First-principles data

1. fluorinated m-HfO₂(1̄11) at a coverage of 18.3 F atoms nm⁻², N atom (bonded to 2 C and Hf; one of 3 alike) of intact adsorbed Hf(NEtMe)4, adsorption density 0.76 nm⁻²: r2SCAN ΔSCF on r2SCAN+rVV10 geometries (remark: its lab check passed, but had no case like this; the surface is metastable, as it has a lower form; a bond of the surface opens) core-level N 1s binding energy (from the vacuum level of the adsorbate-free surface, calibrated to one measured line) 403.71 eV